Computed values

Within HSE06, a vacancy on the Ga sublattice in GaP (charge 0, spin 3/2, about Td symmetry, nucleus: P with 3 Ga at 2.36 Å, with the most spin, mean of 4 alike) (remark: the isotropic part lacks core polarization) is found to have a ³¹P principal hyperfine coupling constant (smallest in magnitude) of 101 MHz, an intermediate-magnitude principal value of the ³¹P hyperfine tensor of 101 MHz and a largest-magnitude principal value of the ³¹P hyperfine tensor of 277 MHz.